polar orthorhombic ZrO2 (space group Pca2₁), (011) thin film under +3% biaxial strain by r2SCAN+rVV10 → average Bader charge of O -1.34 e